Compound  Symmetry  Theory  Remark  Energy of mixing from InGa2Te2Se and InGa2S2Se in the Cm structure [meV/atom]
InGa₂TeSSe  Cm, no. 8  LDA  doubtful: it includes the strain energy of another functional's geometry  8.913